Formula  System  Theory  Remark  Adsorption energy, defined as E(adsorbate/surface) − E(surface) − E(free adsorbate) [eV]  Adsorption energy referenced to half a gas-phase H₂ molecule [eV]
atomic H adsorbed on Ge(100)-(2×1), with one H on each dimer atom  0.78 adsorbates per nm²  rev-vdW-DF2//r2SCAN+rVV10  not checked against measurements; at best metastable, as a reacted form is lower in r2SCAN+rVV10; a bond of the surface opens  -1.43  1.00